Computed values

Crystal  System  Method  Remark  Distance from Hf to its nearest bonded N neighbour [Å]  d_max(Hf–N) [Å]  Distance from Hf to its nearest bonded C neighbour [Å]  d_max(Hf–C) [Å]  Interatomic distance of the Hf-O bond (adsorbate to substrate) [Å]  Height z (z = 0 at the top heavy atom of the adsorbate-free surface) [Å]
α-cristobalite SiO₂(101) slab with single (Q3) silanols at a coverage of 4.9 nm⁻²  Hf atom (in C9H17HfN2O3; bonded to 2 N and 5 C, and to O of the surface) of the adsorbed product of the step O-Hf(C5H5)(NMe2)2* + O3 → O-Hf(C5H5)(NMe2)(NMeCH2-OOOH)* (earlier: HfCp(NMe2)3 binds at O-H and loses NMe2 as HNMe2), areal coverage of 0.61 per square nanometer  r2SCAN+rVV10  the product may have lower forms  2.04  2.10  2.47  2.53  1.97  1.7